{"compound": "MoSi2-type PdTi2", "space_group": "#139", "method": "r²SCAN", "intraband plasma energy at the r2SCAN level [eV]": 4.60, "r2SCAN resistivity of a square wire of width 8 nm at 300 K [μΩ-cm]": 26.0, "phonon-limited resistivity at 77 K from the Ziman formula (r2SCAN) [μΩ-cm]": 2.35, "phonon-limited temperature coefficient of resistivity α (r2SCAN, 300 K) [% per K]": 0.37, "Drude relaxation time at 300 K (r2SCAN) [fs]": 15.0, "ρ_max/ρ_min over crystal directions in r2SCAN": 1.44}
{"compound": "PtBaC3", "space_group": "#166", "method": "r²SCAN", "intraband plasma energy at the r2SCAN level [eV]": 4.14, "r2SCAN resistivity of a square wire of width 8 nm at 300 K [μΩ-cm]": 16.2, "phonon-limited resistivity at 77 K from the Ziman formula (r2SCAN) [μΩ-cm]": 0.94, "phonon-limited temperature coefficient of resistivity α (r2SCAN, 300 K) [% per K]": 0.526, "Drude relaxation time at 300 K (r2SCAN) [fs]": 44.7, "ρ_max/ρ_min over crystal directions in r2SCAN": 23.77}
{"compound": "LiRhSb", "space_group": "P4/nmm", "method": "r²SCAN", "intraband plasma energy at the r2SCAN level [eV]": 4.19, "r2SCAN resistivity of a square wire of width 8 nm at 300 K [μΩ-cm]": 55.8, "phonon-limited resistivity at 77 K from the Ziman formula (r2SCAN) [μΩ-cm]": 8.79, "phonon-limited temperature coefficient of resistivity α (r2SCAN, 300 K) [% per K]": 0.353, "Drude relaxation time at 300 K (r2SCAN) [fs]": 6.1, "ratio of the resistivity along the least conductive direction to that along the most conductive": 1.38}
{"compound": "Ir2BaP2", "space_group": "#139", "method": "r²SCAN", "intraband plasma energy at the r2SCAN level [eV]": 4.33, "r2SCAN resistivity of a square wire of width 8 nm at 300 K [μΩ-cm]": 52.0, "phonon-limited resistivity at 77 K from the Ziman formula (r2SCAN) [μΩ-cm]": 6.08, "phonon-limited temperature coefficient of resistivity α (300 K) [% per K]": 0.37, "Drude relaxation time at 300 K (r2SCAN) [fs]": 7.0, "ρ_max/ρ_min over crystal directions in r2SCAN": 1.12}
{"compound": "Nb2CAs MAX phase", "method": "r²SCAN", "intraband plasma energy at the r2SCAN level [eV]": 5.13, "r2SCAN resistivity of a square wire of width 8 nm at 300 K [μΩ-cm]": 25.9, "phonon-limited resistivity at 77 K from the Ziman formula (r2SCAN) [μΩ-cm]": 1.85, "phonon-limited temperature coefficient of resistivity α (r2SCAN, 300 K) [% per K]": 0.41, "Drude relaxation time at 300 K (r2SCAN) [fs]": 10.3, "ρ_max/ρ_min over crystal directions in r2SCAN": 1.37}
{"compound": "Pt5AgSi", "space_group": "P4/mmm", "method": "r²SCAN", "intraband plasma energy at the r2SCAN level [eV]": 6.05, "r2SCAN resistivity of a square wire of width 8 nm at 300 K [μΩ-cm]": 24.3, "phonon-limited resistivity at 77 K from the Ziman formula (r2SCAN) [μΩ-cm]": 2.65, "phonon-limited temperature coefficient of resistivity α (r2SCAN, 300 K) [% per K]": 0.349, "Drude relaxation time at 300 K (r2SCAN) [fs]": 10.1, "ratio of the resistivity along the least conductive direction to that along the most conductive": 1.21}
{"compound": "CoCaGeH", "space_group": "#129", "method": "r²SCAN", "intraband plasma energy at the r2SCAN level [eV]": 2.77, "r2SCAN resistivity of a square wire of width 8 nm at 300 K [μΩ-cm]": 43.6, "phonon-limited resistivity at 77 K from the Ziman formula (r2SCAN) [μΩ-cm]": 4.34, "phonon-limited temperature coefficient of resistivity α (r2SCAN, 300 K) [% per K]": 0.38, "Drude relaxation time at 300 K [fs]": 21.4, "ρ_max/ρ_min over crystal directions in r2SCAN": 1.63}
{"compound": "Ti2CaN3", "space_group": "#71", "method": "r²SCAN", "intraband plasma energy at the r2SCAN level [eV]": 2.90, "r2SCAN resistivity of a square wire of width 8 nm at 300 K [μΩ-cm]": 52.4, "phonon-limited resistivity at 77 K from the Ziman formula (r2SCAN) [μΩ-cm]": 2.72, "phonon-limited temperature coefficient of resistivity α (r2SCAN, 300 K) [% per K]": 0.487, "Drude relaxation time at 300 K [fs]": 12.0, "ρ_max/ρ_min over crystal directions in r2SCAN": 2.63}